DFT results

PET-OMat-S (machine-learned potential) gives a substitutional Mg impurity (Mg_V) in V (Im3̄m) (1/32 substitution) a substitution energy of 1.6 eV.

r2SCAN+SOC predicts that the (110) PdAg₄Sn surface (C2/m) (film thickness 7.6 Å) has a work function of 4.4 eV.

r2SCAN+rVV10 gives a K-for-Ba substitution (K_Ba) (site 2 of 2) in hexagonal BaFeO₃ (1/6 substitution) (remark: doubtful: it includes the strain energy of another functional's geometry) a substitution energy of 3.8 eV.

DFT-r2SCAN predicts that a neutral interstitial H atom (Hᵢ) in ordered Ta₀.₃₇₅Nb₀.₆₂₅As₀.₃₇₅P₀.₆₂₅ (Cm) (32-atom supercell) has a largest shift of a host atom of 0.042 Å.

HSE12s predicts that a Pb-for-Mg substitution (Pb_Mg) in MgRh₂Pt (P4/mmm) (1/8 substitution) has a density of states within about 0.4 eV of the Fermi level of 0.494 states/eV per atom.

DFT-PBEsol predicts that a Hf-for-La substitution (Hf_La) (3-fold site) in La₅Ru₂Zn (Fmmm) (1/20 substitution) has a density of states within about 0.4 eV of the Fermi level of 0.969 states/eV per atom.

DFT-HSE06 gives the (112̄0) PtPdAgB surface (R3m) (film thickness 6.1 Å) a computed band gap of 0.0 eV.

HISS+SOC predicts that a neutral O self-interstitial (Oᵢ) in NaBaNb₂O₆ (Cmmm) (30-atom supercell) has a density of states within about 0.4 eV of the Fermi level of 0.101 states/eV per atom.

DFT-PBEsol predicts that the neutral Ti vacancy (V_Ti) in ordered Zr₀.₅Ti₀.₅NbN₂ (P3m1) (32-atom supercell) has a density of states within about 0.4 eV of the Fermi level of 0.337 states/eV per atom.

DFT-PBEsol gives the (10-10) surface of Ni6Cu3Sn2Sb (P-3m1) (10.8 Å film) a computed band gap of 0.0 eV.

DFT-r2SCAN gives Hf₂IrAl₈ (P4/mmm) a lattice constant a of 4.146 Å and a lattice constant c of 10.74 Å.

DFT-PBEsol gives Mg₂Ni₃As (P6₃/mmc) (remark: without LO-TO splitting) a top optical phonon of 338 cm-1.

PET-OMAD-S (machine-learned potential) predicts that Mg4PdAu2 (R-3m) has a bulk modulus of 73 GPa.

PET-OMat-S (machine-learned potential) gives the (101̄0) AuBi surface (P6₃/mmc) (film thickness 4.0 Å) a surface energy of 0.3 J/m2.

HISS predicts that the (010) HgZn₂SSe₂ surface (Imm2) (film thickness 6.1 Å) has an ionization energy of 6.2 eV.

WC predicts that LaYAuSi₃ (Fmmm) has a density of states within about 0.4 eV of the Fermi level of 0.351 states/eV per atom.

DFT-r2SCAN predicts that a neutral interstitial H atom (Hᵢ) in VWPt₆ (P6̄m2) (24-atom supercell) has a largest shift of a host atom of 0.091 Å.

r2SCAN+SOC gives Sc3Pt2Al (Immm) a density of states within about 0.2 eV of the Fermi level of 0.561 states/eV per atom.

DFT-r2SCAN predicts that a neutral interstitial H atom (Hᵢ) in Zr₂RuGe₂ (P4/mbm) (relative to the pure elements, supercell of 30 atoms) has a defect formation energy of -0.7 eV.

r2SCAN+rVV10 predicts that ZrMoTiSe₃Te₃ (Cm) has a density of 6.235 g/cm³, a mean distance to the nearest neighbour of 2.642 Å, a lattice constant a of 14.76 Å, a lattice constant b of 3.634 Å, a lattice constant c of 9.027 Å and a β of the conventional cell of 109.9 °.

DFT-HSE06 gives a C-for-S substitution (C_S) (site 1 of 2) in 4H-ZnS (1/16 substitution) a computed widest gap near the Fermi level of 2.184 eV, a computed gap between filled and empty levels of 0.000 eV and a largest spin moment on one atom of 0.640 μB. When undoped ZnS (4H, P63mc) is measured, the band gap is 3.85 eV.

DFT-r2SCAN gives the neutral Pd vacancy (V_Pd) in Pt₅Pd₂Zn (C2/m) (32-atom supercell) a density of states within about 0.4 eV of the Fermi level of 0.933 states/eV per atom.

DFT-PBEsol predicts that a Mo-for-Sb substitution (Mo_Sb) in KB₂SbO₆ (R3̄) (1/4 substitution) (remark: doubtful: two programs disagree under PBEsol) has a substitution energy of -1.0 eV.

HSE06+D3 predicts that a 2D form of BiInSb₂Se₆ (Cm) (1L) has a cleavage energy of 0.2 J/m2.